First-principles data

PET-MAD-S 1.6 (machine-learned potential) predicts that Ga substituting for Si (Ga_Si) (site 1 of 3) in 6H-carborundum in P6₃mc (1 in 24) has a substitutional energy of 1.93 eV. PET-OMat-S (machine-learned potential) predicts that Sb substituting for Zr (Sb_Zr) (site 2 of 2) in Zr₃SiO₈ in Cmmm (1 in 6) has a substitutional energy of 6.64 eV. RPBE predicts that Sn substituting for Sb (Sn_Sb) in marcasite-type ruthenium diantimonide in Pnnm (1 in 16) (remark: doubtful) has a substitutional energy of 0.55 eV. MACE-MPA-0 (machine-learned potential) gives Ge substituting for Al (Ge_Al) (next to 1 As and 3 P) in ordered AlP₀.₅As₀.₅ in R3m (under +4.5% of biaxial strain in the (0001) plane ({111} on the underlying cubic axes), 1 in 14) a substitutional energy of 1.33 eV. GGA-PBE predicts that Al substituting for Ga (Al_Ga) in BaLaGaO₄ in P2₁2₁2₁ (1 in 4) has a substitutional energy of -2.82 eV. r²SCAN gives Nb substituting for Ti (site 3 of 3) in ZrTi3O8 in Pm (1 in 6) a substitutional energy of 1.87 eV. DFT-LDA gives Sn substituting for In (site 4 of 4) in In2GaN3 in P3m1 (1 in 12) (remark: doubtful: it includes the strain energy of another functional's geometry) a substitutional energy of 0.21 eV. DFT-LDA gives Sr substituting for Ca (Sr_Ca) in CaPtSi₃ in I4mm (1 in 5) (remark: doubtful: it includes the strain energy of another functional's geometry) a substitutional energy of -0.10 eV. PET-OMat-S (machine-learned potential) gives Ga substituting for Ir (Ga_Ir) in CrB-type ThIr (1 in 12) a substitutional energy of 1.04 eV. GGA-PBE gives Ge substituting for P (Ge_P) in gallium monophosphide in P3m1 (1 in 18) (remark: doubtful) a substitutional energy of 1.60 eV. PBE+D3(BJ) predicts that vanadium substituting for Mo in ordered W₀.₅Mo₀.₅Se₂ in P6̄m2 (under -1.2% of biaxial strain in the (0001) plane, 1 in 4) has a substitutional energy of 0.14 eV. PET-OMat-S (machine-learned potential) gives Sb substituting for Ge (Sb_Ge) in ordered Ge₀.₅Si₀.₅O₂ in I4̄ (1 in 5) a substitutional energy of 2.34 eV. GGA-PBEsol gives Bi substituting for Ge (Bi_Ge) (site 1 of 2) in ordered Ge₀.₇₅Si₀.₂₅O₂ in C2/m (1 in 9) a substitutional energy of 4.71 eV. GGA-PBE gives Bi substituting for Sn (site 2 of 2) in PdAuSn8 in C2 (1 in 24) (remark: doubtful: it includes the strain energy of another functional's geometry) a substitutional energy of 0.20 eV. PBE+D3(BJ) gives Cl substituting for S (Cl_S) in ordered SnS₀.₅Se₁.₅ in P2/m (1 in 4) a substitutional energy of -0.59 eV. GGA-PBEsol gives Al substituting for Y (Al_Y) in A-type yttrium sesquioxide (1 in 18) (remark: doubtful: it includes the strain energy of another functional's geometry) a substitutional energy of 2.39 eV.